DFT results

compound & case & theory & remark & ¹⁷O quadrupole coupling C_Q (eQV_zz/h) [MHz] \\
\hline
amorphous-phase InGaZnO4 & O atom (bonded to 2 Ga and 1 Zn; 3.89 Å from the defect) at interstitial H (charge -1; as H on metal; nearest metals Zn at 1.6 Å, Zn at 1.7 Å, Zn at 3.0 Å, Ga at 3.1 Å and Zn at 3.2 Å) & LAK on r²SCAN geometries & such values missed their lab check; a learned potential made the glass; usually not the lowest form at this charge & 4.38 \\